Calculated properties

harmonic transition-state theory on rev-vdW-DF2 run on decomposition of surface-bound CH₃CH₂C(O)CHCHCCHCH to surface-bound CH₃CH₂C(O)CCHCCHCH and hydrogen adatom on Mo(110) (remark: this method missed its lab check on barriers) finished: log10 of the rate constant of the forward reaction in s⁻¹ at 200 °C = 10.7, log10 of the rate constant of the forward reaction in s⁻¹ at 300 °C = 11.2, log10 of the rate constant of the forward reaction in s⁻¹ at 400 °C = 11.5, log10 of the reverse rate coefficient in s⁻¹ per surface site at 300 °C, for unit coverages of the reacting species = 5.5
harmonic transition-state theory on optB88-vdW//rev-vdW-DF2 run on the reaction Rh(acac)(CO)2* → Rh(CO)2* + acac* on Rh(111) precovered with 5.7 NH per nm², 1.57 nm² cell, acac: acetylacetonate (remark: the same calculation in rev-vdW-DF2 missed its lab check on clean surfaces' barriers; DFT didn't follow the whole path; may be too fast, as any rise to the separated fragments isn't counted) finished: log10 of the rate constant of the forward reaction in s⁻¹ at 200 °C = -5.6, log10 of the rate constant of the forward reaction in s⁻¹ at 300 °C = -2.3, log10 of the rate constant of the forward reaction in s⁻¹ at 400 °C = 0.0, log10(s_r) at 300 °C, with s_r the reactive sticking coefficient without blocking by the layer = -0.1
harmonic transition-state theory on rev-vdW-DF2 run on elementary step CH₂CHCH* + * → CHCHCH* + H* on RuAl(100) with Al termination (remark: this method missed its lab check on barriers) finished: log10 of the rate constant of the forward reaction in s⁻¹ at 200 °C = 0.2, log10 of the rate constant of the forward reaction in s⁻¹ at 300 °C = 2.5, log10 of the rate constant of the forward reaction in s⁻¹ at 400 °C = 4.1, log10 of the reverse rate coefficient in s⁻¹ per surface site at 300 °C, for unit coverages of the reacting species = 2.3
harmonic transition-state theory on rev-vdW-DF2 run on decomposition of surface-bound C₂H₆ to surface-bound C₂H₅ and hydrogen adatom on Ru(101̄5) (remark: this method missed its lab check on barriers) finished: log10 of the rate constant of the forward reaction in s⁻¹ at 200 °C = 9.4, log10 of the rate constant of the forward reaction in s⁻¹ at 300 °C = 9.9, log10 of the rate constant of the forward reaction in s⁻¹ at 400 °C = 10.2, log10 of the reverse rate coefficient in s⁻¹ per surface site at 300 °C, for unit coverages of the reacting species = 6.1, log10 of the probability of reaction per surface impingement from the gas at 300 °C = -0.8
harmonic transition-state theory on r2SCAN+rVV10//rev-vdW-DF2 run on the reaction Mo(HF)N* → MoN* + HF* on Mo/N-terminated β-Mo2N(001) (remark: the same calculation in rev-vdW-DF2 missed its lab check on barriers) finished: log10 of the rate constant of the forward reaction in s⁻¹ at 200 °C = 8.9, log10 of the rate constant of the forward reaction in s⁻¹ at 300 °C = 9.6, log10 of the rate constant of the forward reaction in s⁻¹ at 400 °C = 10.1, log10 of the reverse rate coefficient in s⁻¹ per surface site at 300 °C, for unit coverages of the reacting species = 12.5
harmonic transition-state theory on RPBE//rev-vdW-DF2 run on reaction of adsorbed hfac with adsorbed NH₃ to give adsorbed Hhfac and adsorbed NH₂ on Ir(211), Hhfac: hexafluoroacetylacetone (enol), hfac: hexafluoroacetylacetonate (remark: a lower minimum lies just before the saddle) finished: log10 of the site-normalized forward rate constant in s⁻¹ at unit coverages, 200 °C = 0.4, log10 of the site-normalized forward rate constant in s⁻¹ at unit coverages, 300 °C = 2.4, log10 of the site-normalized forward rate constant in s⁻¹ at unit coverages, 400 °C = 3.9
harmonic transition-state theory on r2SCAN+rVV10//rev-vdW-DF2 run on MoO(a) → Mo(a) + O(a) step on a hexagonal MoSi₂(101̄1) slab terminated by Si (remark: the same calculation in rev-vdW-DF2 missed its lab check on barriers; the saddle has no imaginary mode on a rigid slab; the barrier may be far too high, as the path may not begin at the reactant's lowest pose) finished: log10 of the rate constant of the forward reaction in s⁻¹ at 200 °C = 2.6, log10 of the rate constant of the forward reaction in s⁻¹ at 300 °C = 4.3, log10 of the rate constant of the forward reaction in s⁻¹ at 400 °C = 5.6, log10 of the reverse rate coefficient in s⁻¹ per surface site at 300 °C, for unit coverages of the reacting species = 8.2
harmonic transition-state theory on optB88-vdW//rev-vdW-DF2 run on CH₃C(CH₃)O(ads) → CH₃CCH₃(ads) + O(ads) on Al-terminated γ-TiAl(110) (remark: the same calculation in rev-vdW-DF2 missed its lab check on barriers) finished: log10 of the rate constant of the forward reaction in s⁻¹ at 200 °C = 11.9, log10 of the rate constant of the forward reaction in s⁻¹ at 300 °C = 12.2, log10 of the rate constant of the forward reaction in s⁻¹ at 400 °C = 12.4, log10 of the probability of reaction per surface impingement from the gas at 300 °C = 0.0
harmonic transition-state theory on r2SCAN+rVV10//rev-vdW-DF2 run on O abstraction from adsorbed cyclo[CH(O)CHCHCHCH] by the W(110) surface to form Cp(ads) and O(ads) (remark: the same calculation in rev-vdW-DF2 missed its lab check on barriers) finished: log10 of the rate constant of the forward reaction in s⁻¹ at 200 °C = 10.8, log10 of the rate constant of the forward reaction in s⁻¹ at 300 °C = 11.2, log10 of the rate constant of the forward reaction in s⁻¹ at 400 °C = 11.6, log10 of the reverse rate coefficient in s⁻¹ per surface site at 300 °C, for unit coverages of the reacting species = -4.1
harmonic transition-state theory on optB88-vdW//rev-vdW-DF2 run on chlorine abstraction from CpTiCl3* by AlH(CH₃)₂* yielding CpTiCl2* and AlH(CH₃)₂Cl* on the Al-terminated (110) surface of Al₃Ti (remark: the same calculation in rev-vdW-DF2 missed its lab check on barriers) finished: log10 of the site-normalized forward rate constant in s⁻¹ at unit coverages, 200 °C = 9.4, log10 of the site-normalized forward rate constant in s⁻¹ at unit coverages, 300 °C = 9.7, log10 of the site-normalized forward rate constant in s⁻¹ at unit coverages, 400 °C = 9.9, log10 of the reverse rate coefficient in s⁻¹ per surface site at 300 °C, for unit coverages of the reacting species = 3.3
harmonic transition-state theory on r2SCAN+rVV10//rev-vdW-DF2 run on reaction cyclo[CH2CH2CH2CH2CH]* → cyclo[CH2CH2CH2CHCH]* + H* on N-terminated ε-TaN(10-11) (remark: the same calculation in rev-vdW-DF2 missed its lab check on barriers) finished: log10 of the rate constant of the forward reaction in s⁻¹ at 200 °C = 10.2, log10 of the rate constant of the forward reaction in s⁻¹ at 300 °C = 10.8, log10 of the rate constant of the forward reaction in s⁻¹ at 400 °C = 11.2, log10 of the reverse rate coefficient in s⁻¹ per surface site at 300 °C, for unit coverages of the reacting species = 2.7
harmonic transition-state theory on RPBE//rev-vdW-DF2 run on surface step cyclo[CH(SiI₃)CHCHCHCH]* → (Cp)* + SiI₃* on the Si-terminated C54-TiSi₂(111) surface (remark: a lower path, on which other bonds change too, may exist; the reactant is unbound in this method, so this means little) finished: log10 of the rate constant of the forward reaction in s⁻¹ at 200 °C = 5.4, log10 of the rate constant of the forward reaction in s⁻¹ at 300 °C = 7.1, log10 of the rate constant of the forward reaction in s⁻¹ at 400 °C = 8.2
harmonic transition-state theory on rev-vdW-DF2 run on reaction (Cp)* → cyclo[CCHCHCHCH]* + H* on Al/Ni-terminated NiAl(110) precovered with 12.8 Al per nm², A = 0.94 nm² (remark: this method missed its lab check on clean surfaces' barriers; the surface itself rearranges) finished: log10 of the rate constant of the forward reaction in s⁻¹ at 200 °C = -2.5, log10 of the rate constant of the forward reaction in s⁻¹ at 300 °C = 0.1, log10 of the rate constant of the forward reaction in s⁻¹ at 400 °C = 2.0
harmonic transition-state theory on optB88-vdW//rev-vdW-DF2 run on the reaction CH3C(CH)(CH3)NH2* → CH3C(CH)CH3* + NH2* on Cu(111) (remark: the same calculation in rev-vdW-DF2 missed its lab check on barriers) finished: log10 of the rate constant of the forward reaction in s⁻¹ at 200 °C = 2.8, log10 of the rate constant of the forward reaction in s⁻¹ at 300 °C = 4.7, log10 of the rate constant of the forward reaction in s⁻¹ at 400 °C = 6.1, log10 of the reverse rate coefficient in s⁻¹ per surface site at 300 °C, for unit coverages of the reacting species = 3.9
harmonic transition-state theory on r2SCAN+rVV10//rev-vdW-DF2 run on CHCHCHCCH* → CHCHCH* + CHC* on Si-terminated IrSi(011) (lattice parameters b < a < c) (remark: the same calculation in rev-vdW-DF2 missed its lab check on barriers) finished: log10 of the rate constant of the forward reaction in s⁻¹ at 200 °C = -0.3, log10 of the rate constant of the forward reaction in s⁻¹ at 300 °C = 2.1, log10 of the rate constant of the forward reaction in s⁻¹ at 400 °C = 3.9, log10 of the reverse rate coefficient in s⁻¹ per surface site at 300 °C, for unit coverages of the reacting species = 2.5
harmonic transition-state theory on RPBE//rev-vdW-DF2 run on dissociation step *Co(CH₃)Cl → *CoCl + *CH₃ on the (110) facet of CoAl terminated by both Al and Co finished: log10 of the rate constant of the forward reaction in s⁻¹ at 200 °C = 13.0, log10 of the rate constant of the forward reaction in s⁻¹ at 300 °C = 13.1, log10 of the rate constant of the forward reaction in s⁻¹ at 400 °C = 13.1
harmonic transition-state theory on optB88-vdW//rev-vdW-DF2 run on reaction AlCpCl2* → AlCpCl* + Cl* on Al-terminated θ-CuAl2(001) (remark: the same calculation in rev-vdW-DF2 missed its lab check on barriers; the saddle has no imaginary mode on a rigid slab) finished: log10 of the rate constant of the forward reaction in s⁻¹ at 200 °C = 6.1, log10 of the rate constant of the forward reaction in s⁻¹ at 300 °C = 6.8, log10 of the rate constant of the forward reaction in s⁻¹ at 400 °C = 7.3, log10 of the reverse rate coefficient in s⁻¹ per surface site at 300 °C, for unit coverages of the reacting species = 7.7, log10 of the probability of reaction per surface impingement from the gas at 300 °C = 0.0
harmonic transition-state theory on rev-vdW-DF2 run on cyclo[CH(SiCl)CHCHCHCH]* → cyclo[CH(Si)CHCHCHCH]* + Cl* on Ni/Si-terminated NiSi(111) (remark: this method missed its lab check on barriers) finished: log10 of the rate constant of the forward reaction in s⁻¹ at 200 °C = 8.4, log10 of the rate constant of the forward reaction in s⁻¹ at 300 °C = 9.3, log10 of the rate constant of the forward reaction in s⁻¹ at 400 °C = 9.8, log10 of the reverse rate coefficient in s⁻¹ per surface site at 300 °C, for unit coverages of the reacting species = 3.6
harmonic transition-state theory on rev-vdW-DF2 run on the reaction Ti(NH)F2* → Ti(NH)F* + F* on N/Ti-terminated TiN(100) (remark: this method missed its lab check on barriers) finished: log10 of the rate constant of the forward reaction in s⁻¹ at 200 °C = -5.9, log10 of the rate constant of the forward reaction in s⁻¹ at 300 °C = -2.7, log10 of the rate constant of the forward reaction in s⁻¹ at 400 °C = -0.4, log10 of the reverse rate coefficient in s⁻¹ per surface site at 300 °C, for unit coverages of the reacting species = 5.2
harmonic transition-state theory on RPBE//rev-vdW-DF2 run on splitting of Si₃H₈* into SiH₃SiH₂* and SiH₃* on the scandium/silicon-terminated (010) face of ScSi (c the shortest axis, b the longest) (remark: it probably has a faster way to split) finished: log10 of the rate constant of the forward reaction in s⁻¹ at 200 °C = 12.6, log10 of the rate constant of the forward reaction in s⁻¹ at 300 °C = 12.8, log10 of the rate constant of the forward reaction in s⁻¹ at 400 °C = 12.9, log10 of the reverse rate coefficient in s⁻¹ per surface site at 300 °C, for unit coverages of the reacting species = 4.6, log10 of the probability of reaction per surface impingement from the gas at 300 °C = 0.0
harmonic transition-state theory on RPBE//rev-vdW-DF2 run on the reaction Al(CH3CH(CH2)CH3)Cl* → Al(CH3CH(CH2)CH3)* + Cl* on Al/Rh-terminated RhAl(110) finished: log10 of the rate constant of the forward reaction in s⁻¹ at 200 °C = 11.1, log10 of the rate constant of the forward reaction in s⁻¹ at 300 °C = 11.4, log10 of the rate constant of the forward reaction in s⁻¹ at 400 °C = 11.5, log10 of the reverse rate coefficient in s⁻¹ per surface site at 300 °C, for unit coverages of the reacting species = 11.4
harmonic transition-state theory on RPBE//rev-vdW-DF2 run on reaction CH3CH* → CH2CH* + H* on Si-terminated ZrSi2(021) (axes c < a < b) finished: log10 of the rate constant of the forward reaction in s⁻¹ at 200 °C = 6.6, log10 of the rate constant of the forward reaction in s⁻¹ at 300 °C = 7.7, log10 of the rate constant of the forward reaction in s⁻¹ at 400 °C = 8.4, log10 of the reverse rate coefficient in s⁻¹ per surface site at 300 °C, for unit coverages of the reacting species = 5.2
harmonic transition-state theory on optB88-vdW//rev-vdW-DF2 run on SiCl₂I₂* → SiClI₂* + Cl* step on ruthenium/silicon-terminated CsCl-type RuSi(110) (remark: the same calculation in rev-vdW-DF2 missed its lab check on barriers; the path may rise further; it probably has a faster way to split; only an estimate, as no saddle converged; further bonds break past the saddle) finished: log10 of the rate constant of the forward reaction in s⁻¹ at 200 °C = 11.2, log10 of the rate constant of the forward reaction in s⁻¹ at 300 °C = 11.3, log10 of the rate constant of the forward reaction in s⁻¹ at 400 °C = 11.4, log10 of the reverse rate coefficient in s⁻¹ per surface site at 300 °C, for unit coverages of the reacting species = 0.8, log10 of the probability of reaction per surface impingement from the gas at 300 °C = 0.0